CHC adlayer on the Si-terminated TiSi(210) surface (b < c < a), cell cross-section 0.97 nm^2
functional: rev-vdW-DF2
remark: not checked against measurements
mean reaction energy per adsorbate for forming the adlayer from CH₄(g) and H₂(g), at 1.0 nm⁻²: 2.77 eV
mean reaction energy per adsorbate for forming the adlayer from CH₄(g) and H₂(g), at 2.1 nm⁻²: 2.77 eV
mean reaction energy per adsorbate for forming the adlayer from CH₄(g) and H₂(g), at 3.1 nm⁻²: 2.76 eV
mean reaction energy per adsorbate for forming the adlayer from CH₄(g) and H₂(g), at 4.1 nm⁻²: 2.77 eV

post-reaction complex for the gas-phase silyl transfer HfF₄ + SiH₂Cl₂ → Hf(SiHCl₂)F₃ + HF, singlet state
functional: ωB97X-D3(BJ)
hydrogen–fluorine distance for the bond that the reaction forms: 0.98 angstrom
Mayer bond order (MBO) of the H–F bond created during the reaction: 0.78

a shorted capacitor of polar (Pca21) Hf0.5Zr0.5O2 (001) between Si-ended CoSi2(001) electrodes, 12 cation planes thick, ordered alloy, fluorite-type CoSi2 strained to fit the film, abrupt single-domain model, polarization counted from cubic fluorite, at the interface that the polarization points away from
functional: r2SCAN+rVV10
remark: not checked against measurements; the electrode is strained by up to 5.1%
areal density of Hf(film)–Si(electrode) contacts: 11.4 per nm²
smallest interatomic separation between film-side Hf and electrode-side Si: 3.21 angstrom
average Hf(film)–Si(electrode) contact distance: 3.32 angstrom

α-quartz SiO₂(0001) surface with a geminal silanol density of 9.7 nm⁻², ordered monolayer of the aminosilane C16H21NSi (O-H* + R-SiMe2(NMe2) → O-SiMe2R* + HNMe2, R = biphenyl-4-yl)
functional: optB88-vdW on rev-vdW-DF2 geometries
remark: this kind of calculation missed its lab check; at one density or more, includes a rearrangement of the surface
packing density with the lowest energy per molecule among 1.95, 2.44 and 3.25: 1.95 molecules/nm²

LiRhIn2 in Fm-3m
functional: RPBE
remark: not checked against measurements
squared free-carrier (Drude) plasma energy: 44.8 eV²

pristine NiSi(010) in the Pnma setting with b as the smallest lattice parameter, surface Si atom (bonded to 4 Ni and Si, and to O of the adsorbate; 0.1 Å above the adsorbate-free surface's top heavy atom) beside reacted N2O (split into N2 (on Ni) and O (on Si)), at a coverage of 0.89/nm²
functional: r2SCAN on r2SCAN+rVV10 geometries
remark: the thin slab distorts; the surface is metastable, as it has a lower form; other products may be lower
Bader atomic charge q(Si) in the electronic ground state: 1.08 e
Si Bader charge (core-hole state, incl. hole charge): 0.40 e

AlH2Cl adsorbed on Al-terminated γ-TiAl(110)
functional: optB88-vdW//rev-vdW-DF2
remark: the same calculation in rev-vdW-DF2 missed its lab check; a bond is so stretched that an adsorbate may be little more than its pieces
adsorption energy E_ads (negative = bound): -2.04 eV
ΔEf (vs. Al(s), HCl(g), H₂(g)): -2.43 eV

magnesia in Fm3̄m, cubic, oxygen recoil atom, struck atom bonded to 6 Mg, 35.7 eV transferred, single event, 184 atoms per cell, 0 K, initial momentum along [0.59 -0.85 -1], 46° off the direction to a bonded atom, Mg lying 3.5 Å downrange at a lateral offset of 0.8 Å
functional: r2SCAN molecular dynamics
instantaneous KE of the primary recoil (t = 2.71 fs): 33.69 eV
instantaneous KE of the primary recoil (t = 3.8 fs): 31.81 eV
instantaneous KE of the primary recoil (t = 5.48 fs): 28.23 eV
instantaneous KE of the primary recoil (t = 8.47 fs): 22.45 eV
instantaneous KE of the primary recoil (t = 12.52 fs): 17.07 eV
instantaneous KE of the primary recoil (t = 18.33 fs): 6.28 eV

platinum digermanide in Pnnm, orthorhombic, crystal structure from r2SCAN, cell edges c, a, b in order of increasing length
functional: LAK
Fermi velocity averaged over the Fermi surface: 6.45 ×10⁵ m/s

isolated system of one neutral sodium atom and one neutral strontium atom, CM-frame energies, classical scattering off the repulsive wall of the lowest electronic state found
functional: scalar-relativistic MP2
remark: not checked against measurements
σm at 100 eV: 3.51 Å²
σm at 300 eV: 1.90 Å²
σm at 1000 eV: 0.936 Å²
σm at 3000 eV: 0.423 Å²

addition channel of the gas-phase OsO₄ + CH₄ reaction leading to OsO₂(CH₃O)(OH)
functional: transition-state theory with Eckart tunneling on CCSD(T)//ωB97X-D3(BJ)
remark: not checked against measurements; may be far slower at low pressure; its basis overbinds saddles with such heavy atoms, so the barrier is probably too low
log10 k at 100 °C (high-pressure limit, k in cm³ molecule⁻¹ s⁻¹): -36.7
log10 k at 200 °C (high-pressure limit, k in cm³ molecule⁻¹ s⁻¹): -31.6
log10 k at 300 °C (high-pressure limit, k in cm³ molecule⁻¹ s⁻¹): -28.2
log10 k at 400 °C (high-pressure limit, k in cm³ molecule⁻¹ s⁻¹): -25.7

gaseous CH2CHC(O)CHCHCCH, 10 Pa in 100 Pa N₂
functional: unimolecular rate theory on r2SCAN-D4//PBE0-D3(BJ)
remark: the same calculation in ωB97M-V missed its lab check on main-group rates; faster routes may be missing
common logarithm of the upper bound to the total one-step unimolecular thermal decomposition rate in s⁻¹ at 100 °C: -25.7
common logarithm of the upper bound to the total one-step unimolecular thermal decomposition rate in s⁻¹ at 200 °C: -16.0
common logarithm of the upper bound to the total one-step unimolecular thermal decomposition rate in s⁻¹ at 300 °C: -9.6
common logarithm of the upper bound to the total one-step unimolecular thermal decomposition rate in s⁻¹ at 400 °C: -5.2
minimum possible temperature for the overall single-step unimolecular decomposition rate to reach 0.01 s⁻¹: 495 °C

gas-phase dissociative ionization e⁻ + OMCTS → C7H21O4Si4 (SMILES C[Si]1O[Si](C)(C)O[Si](C)(C)O[Si](C)(C)O1) + CH3⁺ + 2 e⁻, parent molecule: octamethylcyclotetrasiloxane
functional: ωB97M-V//ωB97X-D3(BJ)
remark: not checked against measurements
Eth (thermochemical, 0 K): 13.93 eV

gaseous GaMe2(CH2Ph), name: (benzyl)dimethylgallium
functional: r2SCAN-D4//ωB97X-D3(BJ)
remark: not checked against measurements
adiabatic ionisation energy: 7.20 eV
adiabatic electron affinity: 0.37 eV
vertical photodetachment energy of the anion: 1.07 eV

NEt3 adsorbed on β-Si3N4(0001) with 6.0 NH2 and 6.0 NH per nm², molecularly adsorbed at 0.67 per nm²
functional: HSE06-D3//r2SCAN+rVV10
remark: not checked against measurements
adsorption energy (negative if bound): -0.56 eV

amorphous In-Ga mixed oxide with a molar In-to-Ga ratio of 1:1, O atom (bonded to 1 In and 3 Ga; 2.71 Å from the defect) at interstitial H (charge -1; as H on metal; nearest metals Ga at 1.6 Å, Ga at 2.5 Å, Ga at 2.5 Å, In at 2.9 Å and Ga at 3.2 Å)
functional: r²SCAN
remark: not checked against measurements; a learned potential made the glass; usually not the lowest form at this charge; without the cell's charged background, about 0.2 eV higher per unit of positive charge; with the core hole its sign may differ
initial-state oxygen 1s core-electron binding energy minus its mean value in the film without defects: -0.04 eV
O 1s binding energy shift in the initial-state approximation, relative to the same atom without the defect: 0.01 eV

(001) germanium with a nitrided GeO₂ dielectric, O atom (bonded to 2 Ge at 1.74 to 1.75 Å with an angle of 132°; 5.0 Å into the amorphous GeO2 from the interface) in a stack
functional: HSE06
remark: one small model of the interface
ground-state intrinsic atomic orbital (IAO) charge on the oxygen atom: -0.84 e

molybdenum in Im3̄m, cubic, ledge along [11̄1] on the (110)-oriented surface, obtained from the unreconstructed stepped (6 5 1̄) surface with single-layer steps and 14.1 Å terraces
functional: PBEsol
step relaxation energy per period (unrelaxed minus relaxed): 177 meV
broken-bond count per step-edge repeat length (terrace contribution subtracted, neighbour cut-off 3.25 Å): 2
translational period parallel to the ledge: 2.71 angstrom
height of the surface step: 2.21 angstrom

P21/c monoclinic phase of HfO₂ with Dy dopants at 6.25% of cation sites and charge-neutralizing O vacancies at 1.56% of sites, cell and ions relaxed to zero stress, single Hf₃₀Dy₂O₆₃ SQS cell
functional: r2SCAN+rVV10
remark: not checked against measurements
min(apc, bpc, cpc): 5.130 angstrom
intermediate edge length of the pseudocubic cell: 5.189 angstrom
maximum pseudocubic lattice parameter: 5.294 angstrom

W(110) (clean surface), inhibitor layer of octylphosphonic acid (bound by OctPO3H2 → PC8H18O3* + ½ H2), simulation cell cross-section 1.48 nm²
functional: RPBE//r2SCAN+rVV10
remark: r2SCAN+rVV10 missed its lab check on layers' densities and losses
incremental reaction energy per molecule from 0 to 0.7 molecules per nm²: -0.76 eV
incremental reaction energy per molecule from 0.7 to 1.3 molecules per nm²: -0.56 eV
incremental reaction energy per molecule from 1.3 to 2 molecules per nm²: -0.75 eV
incremental reaction energy per molecule from 2 to 2.7 molecules per nm²: -0.82 eV
incremental reaction energy per molecule from 2.7 to 3.4 molecules per nm²: -2.20 eV
incremental reaction energy per molecule from 3.4 to 4 molecules per nm²: -0.80 eV

OsSi in Pm-3m, off-center O on Os's site
functional: PBEsol + defect scattering theory
remark: not checked against measurements; may not be converged with the cell's size; spin-orbit coupling would change it
Δρ0/c in the dilute limit: 10.6 μΩ cm per at.%

SiH₃N(C(CH₃)(NCH₃))(CH₃) on the Ni-terminated δ-Ni₂Si(100) surface (b < a < c)
functional: rev-vdW-DF2
remark: some starts fell apart, so it may be short-lived
shortest interfacial N–Ni bond, adsorbate N to surface Ni: 1.94 angstrom
shortest interfacial Si–Ni bond, adsorbate Si to surface Ni: 2.23 angstrom
shortest interfacial H–Ni bond, adsorbate H to surface Ni: 1.55 angstrom
longest intra-adsorbate C-N bond length: 1.47 angstrom
length of the C–C bond in the adsorbed state: 1.51 angstrom
intramolecular N–Si bond length of the adsorbed species: 1.79 angstrom

monoclinic hafnium dioxide, Zr_Hf-Hᵢ pair, total magnetic moment 1 μB for q = 0 and 0 μB for q = -1, metastable configuration at q = -1
functional: r²SCAN
remark: one charge is never the lowest (negative U); one charge would lose its carrier to a band; this method missed its lab check
ε(0/−) − Ev: 4.67 eV
Ec − ε(0/−): -0.08 eV

wurtzite GaN with 33.3% Mg and 16.7% Ta on the cation sublattice, stress-free, Ga₂₄Mg₁₆Ta₈N₄₈ SQS supercell, one configuration, monodomain
functional: r2SCAN+rVV10
remark: not checked against measurements
e33 piezoelectric coefficient: 1.78 C m⁻²
e31 piezoelectric coefficient: -0.43 C m⁻²
e15 piezoelectric coefficient: -0.21 C m⁻²
e31,f: -1.32 C m⁻²

amorphous In-Ga-Zn oxide (In:Ga:Zn = 5:1:3), O atom (bonded to 2 In and 1 Zn at 1.92 to 2.06 Å), defect-free, quenched sample 4
functional: r2SCAN with semicore states
remark: such values missed their lab check; a learned potential made the glass
¹⁷O quadrupole coupling constant (C_Q): 4.61 MHz

gas-phase reaction Al(CH3CH2CH2CH2)(CH3)2 → AlH(CH3)2 + CH3CH2CHCH2
functional: PBE0-D3(BJ)
TS imaginary mode frequency (absolute value): 583 cm⁻¹
d(C–H) at the transition state for the bond being cleaved: 1.781 angstrom
d(Al–C) at the transition state for the bond being cleaved: 2.136 angstrom
Al-H separation at the saddle point for the nascent bond: 1.665 angstrom

Mn at the Σ5 (210)[001] symmetric tilt grain boundary in fcc Ir, one solute atom per 0.83 nm²
functional: r²SCAN
remark: this method missed its lab check
minimum segregation energy over all sites, relative to a substitutional site in bulk Ir (negative if bound): -0.11 eV

S_Rh at the Σ3 (112)[11̄0] STGB in CsCl-type RhAl, on the Rh site under the strongest compression, 1 solute/0.87 nm²
functional: r²SCAN
remark: not checked against measurements
segregation energy from substitutional solution in the RhAl bulk (negative when the solute is bound): -0.77 eV

solid Al2(C5H12N2)(Me)4, crystalline molecular solid, P2/c symmetry, primitive-cell Z = 2
functional: rev-vdW-DF2
remark: this method missed its lab check on differences between like compounds; probably too high, as the crystal has no thermal expansion or disorder
ΔS_sub(298 K, 1 bar): 214 J/(mol K)

Ni5Al3 in Cmmm, Ni vacancy, with the a axis shorter than b
functional: r2SCAN + transition-state theory with r2SCAN vibrations
remark: this method missed its lab check on diffusion in compounds
log₁₀ of the defect's own diffusivity parallel to b (cm²/s, not multiplied by defect concentration) at 300 °C: -14.3

Si–O bond cleavage in the silicon oxynitride cluster model SiF₃-OSi(NH₂)₃ by HF in aqueous solution, plus 3 explicit H2O, etchant conc. 1 M, proceeding associatively
functional: PBE0-D3(BJ)/SMD//B3LYP-D4
remark: this method missed its lab check
Gibbs free energy of the fourth transition state (H transfer) relative to the separated reactants at 25 °C: -6.8 kJ/mol
free energy of the adduct INT4 relative to the isolated reactants at 25 °C: -10.8 kJ/mol
G(TS5, Si–O cleavage) − G(separated reactants) at 25 °C: -9.3 kJ/mol
product-complex free energy at 25 °C, referenced to the free reactants: -38.2 kJ/mol

La–Gd co-doped polar o-phase ZrO₂ (Pca2_1) with La on 6.25% and Gd on 6.25% of cation sites, compensated by vacancies on 3.12% of O sites, at zero stress, single quasirandom Zr₂₈La₂Gd₂O₆₂ supercell without domain walls, tensor axes: 1 long axis, 3 along P (P = 0 in fluorite)
functional: r²SCAN
remark: not checked against measurements; the polar phase is strongly distorted; uncertain, as one strain is very soft; functionals disagree widely
piezoelectric strain constant d33: 0.6 pm/V